First-principles data

Formula	Space group	System	Functional	Remark	Result	measured
SnPtSSe3	Cm	-	PET-OMAD-S+D3(BJ) (machine-learned potential)	doubtful: it relaxed to a cell whose proportions differ from the given one's by over 8%	shear modulus (Hill average) 29.78 GPa; Young's modulus (Hill average) 76.56 GPa; Poisson's ratio (Hill average) 0.286	-
ordered Sn0.5Ge0.5As	No. 122	-	PBEsol	without LO-TO splitting	highest zone-center phonon 247 cm-1	-
MoCaBa2O6	No. 12	-	HSE06	-	lattice constant a 10.25 Å; lattice constant b 5.913 Å; lattice constant c 5.950 Å; density 5.723 g/cm³; mean distance to the nearest neighbour 2.115 Å; β of the conventional cell 125.3 °	-
Sc4AsS4	No. 12	uniaxial strain ∥ [100]: +1.5%	PBEsol	-	density of states within about 0.2 eV of the Fermi level 0.254 states/eV per atom; energy relative to the unstrained cell 1.376 meV/atom; uniaxial stress, positive in tension 1.465 GPa	-
ScAgF4	No. 123	-	PBEsol	-	lowest optical phonon at the zone centre (negative if imaginary) 79.08 cm⁻¹; reflectance at 589 nm 7.911 %; refractive index at 589 nm 1.783; extinction coefficient at 589 nm 0.000; refractive index at 193 nm 1.980; extinction coefficient at 193 nm 0.490	-
Nb3TaAs2Sb2	No. 8	-	r2SCAN	-	calculated band gap 0.00 eV	-
GeSb2S4	No. 160	-	PBEsol0	doubtful	calculated band gap 0.58 eV	-
Hg3MgSe3Te	No. 156	(11-20) plane strained biaxially by +3%	PET-MAD-S 1.6+D3(BJ) (machine-learned potential)	-	energy relative to the unstrained cell 11.05 meV/atom; mean in-plane stress, positive in tension 1.978 GPa	-
VInO4	No. 88	-	HSE06	-	lattice constant a 4.881 Å; lattice constant c 11.05 Å; density 5.799 g/cm³; mean distance to the nearest neighbour 1.800 Å; shortest distance from V to its first shell of neighbours 1.718 Å; longest distance from V to its first shell of neighbours 1.718 Å	VInO4 (phase not stated): density 4.61 g/cm³ (crystalline phase)
Ge3Sn3C4	R3m	-	r2SCAN	-	density of states within about 0.2 eV of the Fermi level 0.256 states/eV per atom	-
Pt3Co7Fe2	No. 8	-3% (001) biaxial strain, out-of-plane dimension fixed	r2SCAN	-	density of states within about 0.4 eV of the Fermi level 0.782 states/eV per atom; spin polarisation near the Fermi level -64.65 %; largest spin moment on one atom 2.910 μB	-
Zr3Hf2N4	No. 164	-	TM	-	volume 13.1 Å³/atom	-
Au5Rh	No. 12	-	PBEsol	-	volume 16.4 Å³/atom	-
Cd6S2SeTe3	No. 156	(10-10) plane strained biaxially by -2.4%	Stillinger-Weber (force field)	-	volume 28.8 Å³/atom	-
Pb2RbCsBr6	No. 123	-	PBEsol	-	formation energy -1.38 eV/atom	-
ordered Cs0.75Na0.25Se	No. 71	constrained to the Cs3NaTe4 lattice	AM05	-	calculated smallest direct gap 0.924 eV	-